c-Si, complex of substitutional In and substitutional Sn, charge 0, spin 1/2, about C3v symmetry, nucleus: Sn with 3 Si at 2.52 Å and 1 In at 2.80 Å, part of the defect and with the most spin by PBEsol on HSE06 geometries (remark: the isotropic part lacks core polarization) -> isotropic ¹¹⁹Sn hyperfine coupling a -146 MHz, axial ¹¹⁹Sn hyperfine coupling b (A∥ = a + 2b) -189 MHz
Ru monomer on Mo(110) with a quarter of the first-layer atoms replaced by Mn by DFT (PBEsol) (remark: not checked against measurements; a lower route may have been missed; the added element's arrangement is assumed) -> hopping diffusion barrier in the easiest direction 0.813 eV
ZrO$_2$/SiO$_2$ bilayer on (001) silicon, Zr atom (bonded to 6 O at 2.02 to 2.45 Å; 4.8 Å into the amorphous ZrO2 from the SiO2/ZrO2 interface nearest the channel's upper face) in a stack by PBEsol ΔSCF on HSE06 geometries (remark: atoms' shifts narrowly missed their lab check; one small model of the interface; a final state kept from drawing electrons into an empty level) -> core-level Zr 3d binding-energy shift (relative to the mean line inside the amorphous ZrO2) 0.18 eV, initial-state part of the Zr 3d shift (relative to the mean line inside the amorphous ZrO2) 0.15 eV, final-state (screening) part of the Zr 3d shift (relative to the mean line inside the amorphous ZrO2) 0.03 eV
wurtzite Al$_{0.67}$Sc$_{0.33}$N(0001) capacitor with short-circuited Pt(111) electrodes, 8 cation planes thick, ordered alloy with zigzag chains of the rarer cation, fcc Pt strained to fit the film, abrupt single-domain model, with 1/3 H added for each outermost cation at its top interface, at the top electrode by LDA on r2SCAN+rVV10 geometries (remark: the same calculation in r2SCAN+rVV10 missed its lab check; includes any change in the interface's bonding) -> change in the electron barrier on polarization switching (pointing away from the electrode minus toward it) -0.08 eV
alpha-Si$_3$N$_4$ (No. 159), B interstitial by G₀W₀@r2SCAN + r2SCAN relaxation energies (remark: a lower state may be missing; an unsure finite-size correction; the host's gap may be too narrow; not converged with the cell's size; not checked against measurements) -> transition level above valence band (+3/+2) 1.96 eV
V_O with added H near the a-Al$_2$O$_3$/a-In$_3$GaZn$_2$O$_8$ interface, 0.4 Å into the amorphous In3GaZn2O8 from interface 1 by hybrid DFT (HSE06) (remark: one site in one model; a lower structure may be missing; the passivant doesn't stay bonded at the defect; its depth differs with its charge; not checked against measurements) -> passivation reaction energy (negative if exothermic) exchanging atoms with H2 molecules (Fermi level at mid-gap of amorphous In3GaZn2O8) -1.59 eV
wet chemical oxidation of the In-N bond in InN (cluster model In(OH)$_2$(H$_2$O)-NH$_2$) by aqueous H$_2$O$_2$, 3 further explicit waters, etchant at 1 mol/L, multistep oxidation by r2SCAN-D4/SMD//B3LYP-D4 (remark: this method missed its lab check; includes the metal's uptake of water; the metal may hold too few waters) -> Gibbs energy of the reactant complex relative to the separated reactants (25 °C) -21.4 kJ/mol, Gibbs energy of the first transition state relative to the separated reactants (In-O forms, 25 °C) 12.1 kJ/mol, Gibbs energy of the intermediate relative to the separated reactants (with the bond whole and a new group other than water on the metal, 25 °C) -24.3 kJ/mol, Gibbs energy of the second transition state relative to the separated reactants (In-O forms, N-O forms, In-N breaks and O-O breaks, 25 °C) 78.9 kJ/mol, Gibbs energy of the product complex relative to the separated reactants (25 °C) -93.6 kJ/mol
5-layer stack of WSe2 in AbA CaC AcA BaB AbA stacking, sites lettered from the bottom, anions in capitals by optB86b-vdW (remark: not checked against measurements) -> mean electrostatic potential at layer 2's atoms minus layer 1's (from the bottom) 57.7 mV, mean electrostatic potential at layer 3's atoms minus layer 2's (from the bottom) 1.6 mV, mean electrostatic potential at layer 4's atoms minus layer 3's (from the bottom) 49.1 mV, mean electrostatic potential at layer 5's atoms minus layer 4's (from the bottom) -8.2 mV
a-InGaZnO$_4$ model prepared by cooling at 3 K/ps, In atom (neighbours O at 2.07, 2.11 and 2.18 Å; H at 1.70 Å; nearest metal Ga at 3.32 Å; 1.7 Å from the defect) at interstitial H (charge -1; as H on metal; nearest metals In at 1.7 Å, Zn at 2.5 Å, Ga at 2.7 Å, Ga at 2.7 Å and Ga at 3.6 Å) by LAK ΔSCF on r2SCAN geometries (remark: not checked against measurements; a learned potential made the glass; usually not the lowest form at this charge; includes a lasting rearrangement of the glass; without the cell's charged background, about 0.2 eV higher per unit of positive charge) -> core-level In 3d binding-energy shift (relative to its element's mean in the defect-free film) 0.54 eV
NO adsorbed on the amorphous Al$_2$O$_3$ surface carrying 7.2 OH per square nanometre, coverage 0.90 per nm², intact by rev-vdW-DF2//r2SCAN+rVV10 (remark: not checked against measurements; one small patch, and a learned potential made the glass; the surface is metastable, as it has a lower form) -> adsorption energy (negative if bound) -0.35 eV
tetragonal (P42/nmc) Hf0.5Zr0.5O2 with Gd on 12.5% of the cation sites and Ta on 12.5% of the cation sites, stress-free, one quasi-random Hf12Zr12Gd4Ta4O64 cell by r2SCAN+rVV10 -> mean Bader charge of Gd 2.23 e, mean Bader charge of Hf 2.74 e, mean Bader charge of Zr 2.70 e, mean Bader charge of Ta 3.00 e, mean Bader charge of O -1.35 e
bare Cu(111), tetrakis(dimethylamido)hafnium adsorbed on a full inhibitor layer of methanethiol (bound by MeSH → CH3S* + ½ H2; 6.1 per nm²), less one molecule per cell,, 1.48 nm² cell by r2SCAN+rVV10 (remark: the inhibitors move aside, over an unknown barrier) -> shortest distance from the molecule's N to the surface's Cu 2.18 Å, shortest distance from the molecule's Hf to an inhibitor's S 2.74 Å, height of the precursor's Hf above the undisturbed layer's top heavy atom 0.6 Å, net Bader charge of the adsorbed molecule 0.03 e
clean m-ZrO$_2$(-111), recoil ejection of O from the surface, kick along the outward normal to the O atom, which has 3 O-Zr bonds to the surface and lies 0.45 Å below the highest atom, 1.33 nm² cell at 0 K by PBEsol on r2SCAN geometries (remark: not checked against measurements) -> frozen-atom removal energy (to take neutral O far away with every atom frozen) 9.72 eV
fluorosilicate glass (SiOF) with 7% F (modelled as Si36F8O68), one Ar atom, at one cell's bottleneck, centred 2.44 Å from the nearest atom of the undisturbed glass, closest contact Ar to F 2.76 Å by rev-vdW-DF2 on r2SCAN+rVV10 geometries (remark: not checked against measurements; the glass is a bond-switching model) -> barrier to permeation (highest point of the easiest path through the glass, relative to the free gas) 0.42 eV, barrier to diffusion (highest point of the easiest path through the glass, relative to the lowest site) 0.65 eV
monoclinic HfO$_2$ (No. 14), Co interstitial, charge +3, spin 1, about Ci symmetry, nucleus: Hf with 7 O at 2.01 to 2.30 Å, 4.72 Å from the atom with the most spin, mean of 2 alike by DD-PBE0 on HSE06 geometries (remark: hardly checked against measurements for such a metal; the isotropic part lacks core polarization) -> isotropic ¹⁷⁷Hf hyperfine coupling a 0.99 MHz, axial ¹⁷⁷Hf hyperfine coupling b (A∥ = a + 2b) 0.35 MHz
surface reaction SiH$_3$SiH$_2$SiH$_2$_ads → SiH$_2$SiH$_2$_ads + SiH$_3$_ads on Mo$_5$Si$_3$(110), Si termination by harmonic transition-state theory on RPBE//rev-vdW-DF2 -> log10 of the backward rate constant in s⁻¹ (300 °C, per site at unit coverages) -0.3